Formula & Space group & System & Method & Remark & ²⁹Si isotropic hf coupling (A$_{xx}$ + A$_{yy}$ + A$_{zz}$)/3 [MHz] & A$_{dip}$(²⁹Si) (A∥ = A$_{iso}$ + 2A_dip) [MHz] \\
\hline
diamond cubic Si & - & point defect $\mathrm{Mo_{Si}}$, charge 0, spin 1, about Td symmetry, nucleus: Si with 4 Si at 2.35 to 2.36 Å, 3.89 Å from the atom with the most spin, mean of 12 alike & hybrid DFT (HSE06) & the isotropic part lacks core polarization & -13.9 & -0.94 \\
4H-SiC & P63mc & Ga on Si's site, 4H polytype, charge 0, spin 1/2, on the hexagonal site of Si, about C1 symmetry, nucleus: Si with 4 C at 1.87 to 1.90 Å, 4.86 Å from the atom with the most spin & r2SCAN on HSE06 geometries & rough, as it's sensitive to the k-mesh; the isotropic part lacks core polarization & 10.8 & -2.08 \\